{"compound": "Ni2Fe2Co3", "space_group": "#160", "method": "DFT-PBEsol", "net magnetic moment [μB/atom]": 1.52}